Q: What does r²SCAN give for MgSc2SnO6 (R3)?
A: The me* (∥ ab) is 0.63 m0 and the electron mass parallel to the c-axis is 0.57 m0.

Task: estimate the r²SCAN+rVV10 result for Rb3Pb2I2Br5 (I4/mmm).
Answer: me* (∥ ab) 0.22 m0 and electron mass parallel to the c-axis 5.5 m0

Q: What does r²SCAN give for PtAuF6 (C2/c)?
A: The electron effective mass at 15° from [10−1] is 9.7 m0, the me* along b is 28 m0 and the electron effective mass at 21° from [101] is 33 m0.

Q: What does r²SCAN+rVV10 give for RbNa3Be4Cl12 (R32)?
A: The me* (∥ ab) is 0.48 m0 and the electron mass parallel to the c-axis is 0.44 m0.

Task: estimate the r²SCAN+rVV10 result for BaY2Te4 (Cmcm).
Answer: electron m* (∥ a) 0.24 m0, me* along b 0.60 m0 and electron mass parallel to the c-axis 0.96 m0

Q: What does r²SCAN+U give for Li2CoMn(PO4)2 (P2_1/m)?
A: The me* along b is 14 m0.

Q: What does r²SCAN+rVV10 give for Ca2BrClF2 (P4mm)?
A: The me* (∥ ab) is 0.54 m0 and the electron mass parallel to the c-axis is 1.4 m0.

Q: What does r²SCAN+U give for Mn3Cr3O8 (C2/m)?
A: The effective electron mass at 4° to the c direction is 1.0 m0, the me* along b is 2.7 m0 and the electron eff. mass (4° off the (100) normal) is 6.3 m0.

Q: What does r²SCAN+rVV10 give for C2H2O4·2H2O (P2_1/c)?
A: The me* along b is 2.1 m0 and the electron m* (∥ a) is 3.7 m0.

Q: What does r²SCAN+U give for La2NiAlO6 (C2/m)?
A: The me* along b is 1.4 m0, the effective electron mass at 12° to the a direction is 1.5 m0 and the electron effective mass in a direction tilted 12 degrees from the perpendicular to the ab plane is 2.5 m0.

Q: What does r²SCAN+rVV10 give for CsRbVSe3 (C2/m)?
A: The electron eff. mass (19° off the (100) normal) is 2.2 m0, the effective electron mass at 19° to the c direction is 6.0 m0 and the me* along b is 10 m0.

Q: What does r²SCAN give for Ti2Pt2GaSb (I-42d)?
A: The me* (∥ ab) is 0.64 m0 and the electron mass parallel to the c-axis is 1.8 m0.